Calculated properties

crystal  space group  case  method  remark  result
Zr₄V₂C₃N₃  P3m1, #156  Mo_V (next to 6 N), sublattice concentration 1/6  PBEsol+DMFT  -  largest lasting moment of a d shell in the paramagnet 1.809 μB; largest instantaneous moment of a d shell 2.304 μB
Ir₂Co(1 0 0)  C2/m, #12  4.7 Å slab  PBEsol+DMFT  -  largest lasting moment of a d shell in the paramagnet 0.725 μB; largest instantaneous moment of a d shell 1.634 μB; mass enhancement of the quasiparticles 1.557
BaNiAuP  P4/nmm  -  PBEsol+DMFT  -  largest lasting moment of a d shell in the paramagnet 0.087 μB; largest instantaneous moment of a d shell 0.991 μB; mass enhancement of the quasiparticles 1.157
Mn3Co7  P4/mmm  (101) surface, 4.8 Å film  PBEsol+DMFT  not the ground state  largest lasting moment of a d shell in the paramagnet 3.349 μB; largest instantaneous moment of a d shell 3.551 μB
TiWPt₂Si₄  P4/mmm, #123  -  PBEsol+DMFT  -  largest lasting moment of a d shell in the paramagnet 0.139 μB; largest instantaneous moment of a d shell 1.635 μB
FeNi₆Ge  P4/mmm, #123  -  PBEsol+DMFT  -  largest lasting moment of a d shell in the paramagnet 2.566 μB; largest instantaneous moment of a d shell 2.781 μB
NiF₅  C2/c, #15  -  PBEsol+DMFT  -  largest lasting moment of a d shell in the paramagnet 0.913 μB; largest instantaneous moment of a d shell 1.535 μB; mass enhancement of the quasiparticles 4.766
MnBiSe₂Br  -  (001)-oriented film, ~13 Å thick, outermost Bi replaced by As  PBEsol+DMFT  -  largest lasting moment of a d shell in the paramagnet 4.783 μB; largest instantaneous moment of a d shell 4.806 μB